crystal & symmetry & case & theory & vacuum work function [eV] \\
\hline
TaCo3 & I4/mmm & (100) slab, 7.2 Å film & HSE06 hybrid DFT & 4.18 \\
Ti6RhCu & I4/mmm & (100) slab, 10.6 Å film & r2SCAN meta-GGA & 4.06 \\
Pt4AuCu & P4/mmm & (110) surface, 7.8 Å film & DFT (PBEsol) & 5.57 \\
Au2Ag3 & Immm & (010) slab, 8.2 Å film & r2SCAN+rVV10 & 4.52 \\